bixbyite In2O3 (Ia-3), vacancy of In next to interstitial H, charge -1, spin 1/2, on the In site with 6 O at a mean 2.19 Å, about C1 symmetry, nucleus: In with 6 O at 2.13 to 2.26 Å, 4.77 Å from the atom with the most spin by HSE (remark: this charge is never the stable one; the isotropic part lacks core polarization) => A(¹¹⁵In) principal value (smallest in magnitude) -22.9 MHz, principal ¹¹⁵In hyperfine coupling constant of intermediate magnitude -27.1 MHz, A(¹¹⁵In) principal value (largest in magnitude) -27.3 MHz
monoclinic indium gallium zinc oxide (P2/m, monoclinic), selenium dopant on an oxygen site (Se_O), Ga and Zn ordered in rows, charge +3, spin 1/2, on the O site with 1 Ga and 3 In at a mean 2.15 Å, about C1 symmetry, nucleus: In with 5 O at 2.08 to 2.25 Å and 1 Se at 2.89 Å, 2.89 Å from the atom with the most spin by HSE (remark: this charge is never the stable one; the isotropic part lacks core polarization) => A(¹¹⁵In) principal value (smallest in magnitude) 22.1 MHz, principal ¹¹⁵In hyperfine coupling constant of intermediate magnitude 22.7 MHz, A(¹¹⁵In) principal value (largest in magnitude) 30.7 MHz